{"compound": "(010) VW2Si6 surface", "space_group": "#71", "system": "11.7-Å-thick slab", "method": "PBEsol", "surface energy [J/m2]": 2.7}
{"compound": "(010) honeycomb Li2IrO3 surface", "system": "8.4-Å-thick slab", "method": "LDA", "remark": "doubtful: it includes the strain energy of another functional's geometry", "surface energy [J/m2]": 3.2}
{"compound": "(110) TaNbCo surface", "space_group": "#69", "system": "8.5-Å-thick slab", "method": "HSE12", "remark": "doubtful: it includes the strain energy of another functional's geometry", "surface energy [J/m2]": 3.0}
{"compound": "(110) ScAgZn2 surface", "space_group": "#216", "system": "4.5-Å-thick slab", "method": "r2SCAN", "surface energy [J/m2]": 1.2}
{"compound": "(10-10) Y3RhAl3Sn2 surface", "space_group": "#189", "system": "6.2-Å-thick slab", "method": "r2SCAN", "surface energy [J/m2]": 1.1}
{"compound": "Na2AgAsS4", "space_group": "I-4", "system": "(100) surface, 7.0 Å film", "method": "PBEsol", "surface energy [J/m2]": 0.2}
{"compound": "(10-10) NiAs-type CoS surface", "space_group": "#194", "system": "11.4-Å-thick slab", "method": "MS-PBEl", "remark": "doubtful: it includes the strain energy of another functional's geometry", "surface energy [J/m2]": 0.6}
{"compound": "(110) PtSi2 surface", "space_group": "#58", "system": "12.3-Å-thick slab", "method": "r2SCAN+SOC", "surface energy [J/m2]": 1.4}